We ran PBE on a V(Ga)^{×} center (next to 2 As and 2 Bi) in Ga3AsBi2 (Cm, monoclinic) (supercell of 30 atoms) (remark: doubtful) and found that its density of states N(E) averaged over approximately EF ± 0.4 eV is 0.295 states/eV per atom.